Computed values

With DFT-PBEsol, we obtain for a sheet of ZrSnS2Se2 (remark: doubtful) a work function of 6.06 eV.